[r²SCAN] MgGeN2 (R-3m) (remark: doubtful: two programs disagree under PBEsol): mean lattice thermal conductivity at 300 K = 21.82 W/(m K), mean lattice thermal conductivity at 300 K with a single isotope of each element = 23.11 W/(m K)
[r²SCAN] zinc-blende CdO, 6 GPa: mean lattice thermal conductivity at 300 K = 4.910 W/(m K), mean lattice thermal conductivity at 300 K with a single isotope of each element = 4.990 W/(m K)
[PET-MAD-S 1.6 (machine-learned potential)] AlB4N5 (I-4m2), 2.5 GPa: mean lattice thermal conductivity at 300 K = 288.4 W/(m K), lattice thermal conductivity across the c axis at 300 K = 356.5 W/(m K), mean lattice thermal conductivity at 300 K with a single isotope of each element = 341.7 W/(m K)
[PET-OMAD-S+D3(BJ) (machine-learned potential)] ordered Cd0.5Hg0.5S (P3m1), (2,2) superlattice: mean lattice thermal conductivity at 300 K = 1.144 W/(m K), lattice thermal conductivity across the c axis at 300 K = 1.368 W/(m K), lattice thermal conductivity along the c axis at 300 K = 0.696 W/(m K), mean lattice thermal conductivity at 300 K with a single isotope of each element = 1.158 W/(m K)